When the bimolecular oxidative-addition reaction between Mo(CO)5(g) and HBr(g) producing MoHBr(CO)5(g) is calculated with r2SCAN-D4//ωB97X-D3(BJ) (remark: the same calculation in ωB97M-V missed its lab check on transition metals' reaction enthalpies; the path may end in a higher isomer of the product), the molar reaction enthalpy ΔrH at T = 298 K is -78.2 kJ mol⁻¹.

When gaseous Hf(NHMe)(NMe2)3 (name: tris(dimethylamido)(methylamido)hafnium) is calculated with G0W0@ωB97X-D3(BJ)//ωB97X-D3(BJ) (remark: not checked against measurements), the binding energy of occupied level 13 counted down from the HOMO, degenerate levels counted once is 15.4 eV, the binding energy of occupied level 14 counted down from the HOMO, degenerate levels counted once is 15.5 eV, the binding energy of occupied level 15 counted down from the HOMO, degenerate levels counted once is 15.8 eV, the binding energy of occupied level 16 counted down from the HOMO, degenerate levels counted once is 19.6 eV, the binding energy of occupied level 17 counted down from the HOMO, degenerate levels counted once is 21.0 eV and the binding energy of occupied level 18 counted down from the HOMO, degenerate levels counted once is 22.6 eV.

We ran r2SCAN ΔSCF on La on Hf's site next to interstitial Cu in monoclinic HfO2 (P21/c) (charge 0, atom: O with 1 Cu at 1.96 Å, 2 Hf at 2.11 to 2.12 Å and 1 La at 2.44 Å, 2.0 Å from the defect) (remark: such values missed their lab check) and found that its O 1s core-level shift relative to the same site in the perfect crystal is 0.05 eV, its O 1s core-level shift with respect to the site-averaged pristine bulk value is -0.20 eV, its initial-state term of ΔEB(O 1s) (defective minus perfect crystal, same site) is 0.30 eV and its final-state contribution to the O 1s core-level shift relative to the same site in the perfect crystal is -0.25 eV.

When an O vacancy near the interface of amorphous Al2O3 on ZnO(11-20) (3.9 Å into the ZnO from interface 2, at a site bonded to 4 Zn) is calculated with HSE (remark: one site in one model; a metastable level; this method missed its lab check; includes rebonding), the defect level above the ZnO VBM for a change of charge from +2 to +1 with atoms frozen in the initial-state geometry is 2.78 eV, the E(q = +1, geometry of q = +2) − E(q = +1, relaxed geometry) is 0.85 eV, the defect level above the ZnO VBM for a change of charge from +1 to +2 with atoms frozen in the initial-state geometry is 0.59 eV, the E(q = +2, geometry of q = +1) − E(q = +2, relaxed geometry) is 1.34 eV and the configuration-coordinate difference ΔQ between the +2 and +1 charge states is 6.7 amu^½ Å.

When an O atom (neighbours Zn at 1.99 Å (which has 4 O), In at 2.04 Å (4 O), In at 2.10 Å (5 O); 2.31 Å from the defect) at an O vacancy (charge +2; the missing O was bonded to 2 In, 1 Ga and 1 Zn; nearest metals In at 2.3 Å, Zn at 2.4 Å, In at 2.4 Å, Ga at 2.7 Å and Zn at 3.2 Å) in a-InGaZnO4 model prepared by cooling at 3 K/ps (1 eV broadening, energy scale calibrated to ZnO's measured peak) is calculated with r2SCAN with a full core hole (remark: such values missed their lab check; a learned potential made the glass), the O K-edge NEXAFS peak position (5th of 5) is 543.1 eV.

When the band of the antisymmetric N-H stretch of weakly hydrogen-bonded NH2 bonded to Hf and Si (one mode per cell) at the reacting site after the step N-H* + HfCl4 → N-HfCl3* + HCl on α-cristobalite SiO2(101) with 4.9 NH2 per nm² (1.6 nm² cell) is calculated with r2SCAN+rVV10 (remark: not checked against measurements; one of several forms of this termination; the product may have lower forms), the infrared intensity per cell for polarization perpendicular to the surface is 9.1 km/mol.

We ran r2SCAN+rVV10 on a substrate-free Hf0.5Zr0.5O2 film with a thickness of 6 cation layers, cut parallel to the (100) plane of the polar Pca21 crystal (polar axis c, Hf and Zr in alternate planes, 1×2 cell, bare, doped with 2 Lu for Hf and 1 O vacancy per 51 Å² cell, dopants in the outermost cation layer at the face with the lower vacuum level before doping) (remark: not checked against measurements; the doped film is only metastable) and found that its ⟨ECoN⟩ of Lu is 4.25, its ⟨d_bond⟩ of Lu is 2.079 Å, its mean Lu Bader charge is 2.05 e, its closest Lu···Lu contact distance is 3.74 Å, its min. V_O–Lu spacing is 2.32 Å and its mean per-bond change in bond vector at large distances from the dopants is 0.01 Å.

We ran PBEsol on r2SCAN+rVV10 geometries on the short-circuited Mo(110)/Pca2_1-Hf0.5Zr0.5O2(001)/Mo(110) heterostructure (8 cation planes thick, ordered alloy, bcc Mo strained to fit the film, abrupt single-domain model, polarization counted from cubic fluorite, with Mg in place of all the outermost cations and 1 O removed for each outermost cation at its top interface, polarized toward the top interface) (remark: the same calculation in HSE06 missed its lab check; the film became distorted at an interface) and found that its Schottky barrier for electrons ΦBn (P away from the contact) is 1.45 eV, its n-type Schottky barrier with polarisation pointing towards the interface is 2.09 eV, its φBp at the interface where P points from the electrode into the film is 2.60 eV and its p-type Schottky barrier with polarisation pointing towards the interface is 1.95 eV.

When the gas-phase dissociative electron attachment e⁻ + SeCl(NEt2) → SeCl + NEt2⁻ is calculated with B2GP-PLYP-D3(BJ)//ωB97X-D3(BJ) (remark: not checked against measurements), the thermochemical threshold Eth(0 K) is 1.69 eV.

When the etch step *TaOCl + *Cl → TaOCl2(g) (the Ta is an adatom, and takes Cl from the terrace) on Ta(110) with 3.3 Cl per nm² on its terrace (1.23 nm² cell) is calculated with r2SCAN+rVV10, the change in zero-point energy from initial state to transition state is -0.01 eV.

When a Hf atom (bonded to 4 O, and to 2 O of the surface) of intact adsorbed Hf(OMe)4 on hydroxylated monoclinic ZrO2(-111), with 4.5 bridging OH per nm² (coverage 0.75 per nm²) is calculated with PBEsol ΔSCF on r2SCAN+rVV10 geometries (remark: its lab check passed, but had no case like this; its calibration, in a metal, may not carry over; a bond of the surface opens; less sure for a transition metal in a compound), the EB(Hf 4f7/2) (adsorbate-free surface E_vac = 0, calibrated to one experimental line) is 20.58 eV.

When layered hexagonal AlN (held flat) where O fills 6.25% of the anion sites and compensating vacancies fill 2.08% of the cation sites (clamped to the wurtzite phase's (0001) plane at 0% biaxial strain, Al47N45O3 cell) is calculated with r2SCAN+rVV10 (remark: not checked against measurements), the film energy relative to the wurtzite-type film is 404.2 meV per formula unit.

When the recoil ejection of H from the surface of hydrogen-terminated silicon (111) surface (one H per topmost atom) after uptake of 0.9 HCl per square nanometer (kick along the outward normal to the H atom, which has 1 H-Si bond to the surface and is outermost, 1.15 nm² cell at 0 K, one trajectory after a recoil of 3.593 eV) is calculated with r2SCAN molecular dynamics, the atomic-sphere magnetic moment of the H at t = 2.18 fs is 0.00 Bohr magnetons, the atomic-sphere magnetic moment of the H at t = 5.1 fs is 0.00 Bohr magnetons, the atomic-sphere magnetic moment of the H at t = 9.62 fs is 0.33 Bohr magnetons and the atomic-sphere magnetic moment of the H at t = 15.06 fs is 0.36 Bohr magnetons.

When a substitutional Rh impurity at the Hf site (Rh_Hf) in hafnium zirconate (Pc) (net spin 1 μB at charge -2 and 0 μB at charge -3, in a metastable form at charge -2) is calculated with HISS (remark: such values missed their lab check), the relaxation energy in charge state -2, from the equilibrium geometry of charge state -3 is 1.20 eV, the Huang–Rhys factor in charge state -2, starting from the geometry of charge state -3 is 34, the 1D effective phonon energy ħΩ, charge -2, -2/-3 CCD is 30 meV, the relaxation energy in charge state -3, from the equilibrium geometry of charge state -2 is 1.22 eV, the Huang–Rhys factor in charge state -3, starting from the geometry of charge state -2 is 35 and the 1D effective phonon energy ħΩ, charge -3, -2/-3 CCD is 29 meV.

When vacancy-mediated Mn diffusion in orthorhombic titanium monosilicide (Pnma) (on Ti's site, paired with a vacancy of Ti, axes b < c < a) is calculated with optB86b-vdW on r2SCAN geometries (remark: not checked against measurements), the impurity–vacancy binding energy (positive if attractive) is 0.24 eV.

When C2H5 on Ru(0001) precovered with 1.3 ethylbenzene molecules per nm² (1.59 nm² cell, PhEt: ethylbenzene) is calculated with r2SCAN+rVV10//rev-vdW-DF2 (remark: the same calculation in rev-vdW-DF2 missed its lab check on clean surfaces; the clean surface's cell may differ in width), the change in adsorption energy relative to the clean surface (positive = weaker binding) is 0.22 eV.

When SiHCl3 on clean GaN(10-10) (coverage 1.01 per nm², reacted: split into SiHCl2 (on Ga and N) and Cl (on Ga), 1 Si-Cl bond opened) is calculated with r2SCAN+rVV10 (remark: not checked against measurements; other products may be lower), the energy of reactive adsorption from the gas phase, negative for exothermic adsorption is -3.16 eV.

We ran transition-state theory with Eckart tunneling on ωB97M-V//ωB97X-D3(BJ) on RuCl3F + HF → RuCl2F2 + HCl (gas-phase protonolysis) (remark: this method missed its lab check on rates; a ground state's spin is unsure; needs a change of spin, so may be far slower; another path, which needs no crossing of spins, may set the rate) and found that its log10 of the reaction probability per collision (100 °C, quintet path, high-pressure limit) is -8.6, its log10 of the reaction probability per collision (200 °C, quintet path, high-pressure limit) is -7.5, its log10 of the reaction probability per collision (300 °C, quintet path, high-pressure limit) is -6.8 and its log10 of the reaction probability per collision (400 °C, quintet path, high-pressure limit) is -6.3.

We ran GGA-PBEsol on the band of the C-H stretch of CH3 bonded to Al and Mo (the lower in wavenumber of 2 such; one mode per cell) at the reacting site after the step AlMe3 → AlMe2* + Me* on Mo(110) with no preadsorbed species (1.1 nm² cell) (remark: not checked against measurements; the product may have lower forms) and found that its infrared intensity per cell for polarization perpendicular to the surface is 0.9 km/mol.

When an O atom (bonded to 2 In and 1 Ga; 3.42 Å from the defect) at an O vacancy (charge +2; the missing O was bonded to 2 In, 1 Ga and 1 Zn; nearest metals In at 2.1 Å, Ga at 2.4 Å, In at 2.7 Å, Zn at 2.7 Å and In at 3.5 Å) in amorphous In-Ga-Zn oxide (In:Ga:Zn = 2:1:1) is calculated with HSE06 on r2SCAN geometries (remark: such values missed their lab check; a learned potential made the glass), the C_Q(¹⁷O) is 5.45 MHz.

When the reaction Rh(Me-amd)(CO)2* → Rh(Me-amd)(CO)* + CO* on Rh(111) precovered with 11.4 Al per nm² (1.57 nm² cell, Me-amd: N,N'-dimethylacetamidinate) is calculated with harmonic transition-state theory on r2SCAN+rVV10//rev-vdW-DF2 (remark: the same calculation in rev-vdW-DF2 missed its lab check on clean surfaces' barriers; the surface itself rearranges; the layer rearranges into a higher form than its reference, and a lower one may exist; an adsorbed state may be short-lived; it may split as it lands; the layer has a lower arrangement that the search missed; the barrier may be far too high, as the path may not begin at the reactant's lowest pose; the search may have missed a lower arrangement of the layer; only an estimate, as no saddle converged; the slab's lower magnetic state isn't used; may be too fast, as any rise to the separated fragments isn't counted), the log10(k1/s⁻¹), forward step, T = 200 °C is 7.1, the log10(k1/s⁻¹), forward step, T = 300 °C is 8.0 and the log10(k1/s⁻¹), forward step, T = 400 °C is 8.7.

When the reaction InMe3 → InMe2* + Me* (dissociative adsorption) on bare Cu2O(111) (1.24 nm² cell) is calculated with rev-vdW-DF2//r2SCAN+rVV10 (remark: not checked against measurements; a more strongly bound state lies off this path; includes a rearrangement of the surface; the gas binds more strongly elsewhere, from where a barrier would be higher; the reference surface relaxed to a lower form; the surface rearranged as it relaxed), the E(pre-reaction complex) − E(surface) − E(gas-phase reactant) is -1.73 eV.

When a surface Ir atom (bonded to 9 Ir, and to O of the adsorbate; 0.1 Å above the adsorbate-free surface's top heavy atom; one of 2 alike) beside the adsorbed product of the step OMe* → H2C=O* + H* (earlier: OMe is adsorbed alone) on bare (111)-oriented iridium surface (coverage 0.98 per nm²) is calculated with RPBE ΔSCF on r2SCAN+rVV10 geometries (remark: the product may have lower forms), the BE(Ir 4f7/2) relative to the Fermi edge with single-line experimental calibration is 60.59 eV and the Ir 4f7/2 binding energy shift relative to the substrate peak is -0.22 eV.

When Mg transport along the coincidence interface of Cu(111) with Ti(0001) (matched at 4:3 surface cells, rotated by 30°, Ti strained by -0.6% and -0.6%) is calculated with GGA-PBEsol (remark: the same calculation in r2SCAN missed its lab check; an idealized interface), the Mg–V pair migration energy along [-101] (Cu sites) is 1.13 eV and the Mg–V pair migration energy along [1-21] (Cu sites) is 1.13 eV.

We ran RPBE on r2SCAN geometries on a substitutional Cd impurity at the Si site (Cd_Si) in hexagonal dipalladium silicide (P-62m) (the lowest of the inequivalent sites) (remark: not checked against measurements) and found that its Cd impurity formation energy, referenced to bulk Cd and bulk Si is 1.03 eV.

We ran DD-r2SCAN on B on Be's site in wurtzite BeO (P63mc) (net spin 1 μB at charge -2 and 0 μB at charge -3, in a metastable form at charge -2) (remark: one charge is never the lowest (negative U); one vibration describes it poorly; such values missed their lab check) and found that its Huang–Rhys factor in charge state -2, starting from the geometry of charge state -3 is 36, its 1D effective phonon energy ħΩ, charge -2, -2/-3 CCD is 67 meV, its Huang–Rhys factor in charge state -3, starting from the geometry of charge state -2 is 34, its 1D effective phonon energy ħΩ, charge -3, -2/-3 CCD is 72 meV and its PL FWHM (0 K, hole capture, initial charge -3) is 0.74 eV.

When the reaction Si2Cl6 → SiCl3* + SiCl3* (dissociative adsorption; SiCl3 = trichlorosilyl) on bare anatase TiO2(101) (1.16 nm² cell) is calculated with r2SCAN+rVV10, the TS bond length of the new Si-O bond is 1.64 Å, the TS bond length of the new Si-Ti bond is 3.08 Å and the Si-Si distance at the transition state (a bond that the reaction breaks) is 3.00 Å.

When a C atom (in C4H10AlO4; bonded to 3 H and O) of the adsorbed product of the step O-AlMe(OiPr)* + O3 → O-Al(OiPr)(OOOMe)* (earlier: AlMe2(OiPr) monomer binds at O-H and loses Me as CH4) on hydroxylated α-Al2O3(0001), with 15.3 bridging OH per nm² (coverage 0.73 per nm²) is calculated with r2SCAN ΔSCF on r2SCAN+rVV10 geometries (remark: its lab check passed, but had no case like this; the product may have lower forms), the EB(C 1s) (adsorbate-free surface E_vac = 0, calibrated to one experimental line) is 290.96 eV.

We ran r2SCAN+rVV10 on the antipolar Pbca phase of Hf0.75Zr0.25O2 with 3.12% Si substitution on the cation sublattice (stress-free, one quasi-random Hf23Zr8SiO64 cell) and found that its effective CN of O is 3.3 and its mean bond length of oxygen atoms is 2.112 Å.

When the aqueous oxidation of the Ge-Ge bond of Ge(GeH3)2(OH)-GeH3 (a cluster model of germanium) by H2O2 with F⁻ (3 further explicit waters, etchant at 1 mol/L, its parts already together, multistep oxidation) is calculated with ωB97M-V/C-PCM//B3LYP-D4 (remark: this method missed its lab check; the change with temperature is unreliable; ωB97M-V's barriers for Ge and SiGe are far above those from measured etch rates), the log10 of the Eyring rate constant per bond (s⁻¹) at 80 °C and 1 M preassociated etchant is -5.6.

We ran detailed balance with unit sticking on r2SCAN+rVV10//rev-vdW-DF2 on Al(Me-amd)I2 adsorbed on Al/Cu-terminated η2-CuAl(001) (axes b < c < a) (Me-amd: N,N'-dimethylacetamidinate) (remark: the same calculation in rev-vdW-DF2 missed its lab check on binding energies) and found that its log10(kd/s⁻¹) for desorption at 200 °C is -7.2, its log10(kd/s⁻¹) for desorption at 300 °C is -2.2 and its log10(kd/s⁻¹) for desorption at 400 °C is 1.3.

We ran ωB97M-V/C-PCM//B3LYP-D4 on the aqueous cleavage of the Si-C bond of Si(CH3)(OH)2-CH3 (a cluster model of a low-k organosilicate) by acid hydrolysis with H3O⁺ (3 further explicit waters, etchant at 1 mol/L, dissociative path) (remark: this method missed its lab check; the change with temperature is unreliable; probably too high, as the hydronium must stay beside the bond) and found that its log10 of the Eyring rate constant per bond (s⁻¹) at 80 °C and 1 M etchant is -12.2 and its log10 of the Eyring rate constant per bond (s⁻¹) at 160 °C and 1 M etchant is -9.3.